Crystal, Space group, System, Theory, Remark, Calculated bandgap [eV], expt.
layered perovskite Rb2MgF4, -, -, r2SCAN0, -, 9.93, -
BaSi2-type strontium digermanide, -, -, HSE06, -, 0.72, -
As2 Pd1 Rb2, Cmcm, -, HSEsol, -, 1.56, -
Cs5 Gd1 Te4, Pmmn, -, PBE, -, 1.34, -
RbTlPbS2, P21/m, -, HSE06, -, 1.43, -
Ti5Sn2S12, P2/m, -, PBEsol, -, 0.00, -
La1 Sb3 Se6, Pmc21, -, HSE06, -, 1.36, -
half-Heusler LiInSn, -, -, r2SCAN+rVV10, -, 0.00, -
Ba2 Li3 N4 Ta1, C2/c, -, r²SCAN, -, 2.83, -
chalcopyrite silver selenogallate, -, -, r2SCAN+rVV10, -, 0.84, band gap = 1.83 eV (direct)
In1 Na1 Sn2, P212121, -, HSE06, -, 0.49, -
defect chalcopyrite cadmium aluminum sulfide, I-4, -, an optimally tuned hybrid with spin-orbit coupling, -, 4.85, "band gap = 4.2 eV (tetragonal, approximate)"
PbAu2O2, C2/c, -, HSE06, -, 1.44, -
Mn1 Se5 Zn4, Cm, -, r²SCAN, -, 1.91, -
Li2ZnGeO4 (lithium zinc orthogermanate), Pc, -, HSE06, -, 5.09, -
Li1 Lu3 O5, Cmcm, -, HSE06, -, 4.76, -
Ga3 Sr1 Te4, P-6m2, -, r2SCAN+rVV10, -, 1.28, -
Pb3S2I2, R-3m, -, HSE06, -, 1.57, -
BiTaO4 (bismuth orthotantalate), C2/c, -, HSE06, -, 4.13, BiTaO4 (phase not stated): band gap = 2.7 eV
Cu2 Mg2 Pd3 Pt1, I-4m2, -, r²SCAN, -, 0.00, -
Rh3 Te6 Ti1, P-31c, ISPIN = 1, r²SCAN, -, 0.00, -
Au3I2Cl, Cmme, -, HSE06, -, 2.36, -
As2 Cs2 Pd1, Cmcm, -, HSE06, -, 1.46, -
Al1 Cs1 F3, Fm-3m, -, DD-r2SCANH with spin-orbit coupling, -, 6.83, -
Ni1 O6 Sr2 Ta1, I4/m, -, HSE06, -, 1.17, -
NaLiS, P4/nmm, -, HSE06, -, 4.28, -
Au2 Cs1 Sb1, R-3m, -, HSE06, -, 1.81, -
claudetite (arsenious oxide), -, -, r2SCAN+D4, -, 3.56, band gap = 4.0 eV (monoclinic)
Cs1 I2 Rb1, R-3m, -, HSE06, -, 4.80, -
Li1 O2 Sm1, Pnma, -, HSE06, 4f levels left out, 5.99, -
F3 Li1, R-3m, -, PBE, -, 1.87, -
Se4 Te2 W3, Cmcm, -, HSE06, -, 1.21, -